DFT results

Ni, (111) thin film, about 10 Å thick, with Fe for the outermost Ni | GGA-PBE | net magnetic moment: 1.4 μB per atom
MgZnO2, (11-20) thin film, about 8 Å thick ({110} on the underlying cubic axes), with Cu for the outermost Zn | GGA-PBEsol | net magnetic moment: 0.1 μB per atom
Mn3Sn (space group P63/mmc) | GGA-PBE | net magnetic moment: 1.3 μB per atom
NbVO4 (space group F222) | SCAN | net magnetic moment: 0.3 μB per atom
rhombohedral CrBr3, nanosheet, 2 layers | HSEsol | net magnetic moment: 0.8 μB per atom
TaMn2Al (space group Fm-3m) | LDA | net magnetic moment: 0.5 μB per atom
MnFeNi2 (space group I-4m2) | GGA-PBEsol (remark: not the ground state) | net magnetic moment: 0.6 μB per atom
NiTiCl6 (space group R3), nanosheet, 2 layers | GGA-PBE | net magnetic moment: 0.2 μB per atom
MnCoSi (space group Pnma) | GGA-PBEsol | net magnetic moment: 0.9 μB per atom
MoWP2O10 (space group P4mm) | r²SCAN | net magnetic moment: 0.1 μB per atom
MoNiSi (space group F-43m), (1 1 0) surface plane, 9.9 Å film | GGA-PBE | net magnetic moment: 0.3 μB per atom
Ru2PtCoAl2 (space group P4mm) | GGA-PBEsol | net magnetic moment: 0.4 μB per atom